First-principles data

When an O atom (bonded to 1 In and 2 Ga; 3.01 Å from the defect) at an O vacancy holding two H (charge +2; as one H on metal and a hydroxyl; the missing O was bonded to 3 In and 1 Zn; nearest metals In at 1.8 Å, Zn at 2.0 Å, In at 2.4 Å, In at 2.6 Å and Ga at 3.5 Å) in amorphous InGaZnO4 is calculated with r2SCAN (remark: not checked against measurements; a learned potential made the glass; includes a lasting rearrangement of the glass; without the cell's charged background, about 0.2 eV higher per unit of positive charge; with the core hole its sign may differ), the initial-state O 1s binding-energy shift (relative to its element's mean in the defect-free film) is 0.16 eV and the initial-state O 1s binding-energy shift (relative to the same atom without the defect) is -0.01 eV.